Calculated properties

r²SCAN+rVV10 predicts that Ge/Sn-codoped ZrO$_2$ in the antipolar Pbca phase, 3.12 cation% Ge and 3.12 cation% Sn (stress-free, one quasi-random Zr30GeSnO64 cell) (remark: not checked against measurements) has an energy relative to the polar Pca21 phase of 2.1 meV per formula unit.
HSE06 ΔSCF on r²SCAN+rVV10 geometries predicts that an O atom (in a molecule with no bond to the surface; bonded to H and C; accepting an H bond from N, donating an H bond to N) of intact adsorbed EtCOOH on β-Si3N4(0001) with 6.0 NH2 and 6.0 NH per nm² (coverage 0.67 per nm²) (remark: its lab check passed, but had no case like this) has a core-level O 1s binding energy (from the vacuum level of the adsorbate-free surface, calibrated to one measured line) of 536.68 eV.
optB88-vdW on rev-vdW-DF2 geometries predicts that an ordered monolayer of the phosphonic acid C11H25O4P (R-PO(OH)2 → RPO3H* + ½ H2, R = 11-hydroxyundecyl) on pristine (111) facet of Al (3.63 molecules per nm², 1 per cell) (remark: this kind of calculation missed its lab check; such changes were mostly too negative; noisy by about 0.05 eV; a thicker slab binds a little more weakly) has a change in work function on coating of -0.80 eV.
harmonic transition-state theory on r²SCAN+rVV10//rev-vdW-DF2 gives the reaction SiH3N(CH3)2* → SiH2N(CH3)2* + H* on Mo/Si-terminated tetragonal MoSi2(110) (remark: the same calculation in rev-vdW-DF2 missed its lab check on barriers) a log10 of the forward rate constant in s⁻¹ (200 °C) of 9.4, a log10 of the forward rate constant in s⁻¹ (300 °C) of 9.8, a log10 of the forward rate constant in s⁻¹ (400 °C) of 10.2, a log10 of the backward rate constant in s⁻¹ (300 °C, per site at unit coverages) of 9.6 and a log10 of the reaction probability per collision from the gas (300 °C) of 0.0.